Simulation summary

HSE06 (relaxed in HSE06) predicts that an O vacancy occupied by a single H atom in amorphous In-Ga-Zn-O (In:Ga:Zn = 10:1:1) (average over sites, Fermi energy at the conduction band bottom, with respect to ½O$_{2}$ and ½H$_{2}$) (remark: a learned potential made the glass; not checked against measurements; some of its traps are shallow in r2SCAN, and may ionise in a larger cell) has a ΔE$_{f}$ (charge -1) of 4.81 eV.
rev-vdW-DF2 gives the reaction 7/2 NiSi(s) + SiH3N(CH3)2(g) → 7/4 Ni2Si(s) + 1/4 Si3N4(s) + 2 SiC(s) + 9/2 H2(g) (remark: not checked against measurements) a ΔE$_{elec}$ of reaction of -1.51 eV, a ΔG$_{rxn}$ (200 °C, each gas at 1 bar) of -3.78 eV, a ΔG$_{rxn}$ (300 °C, each gas at 1 bar) of -4.11 eV and a ΔG$_{rxn}$ (400 °C, each gas at 1 bar) of -4.44 eV.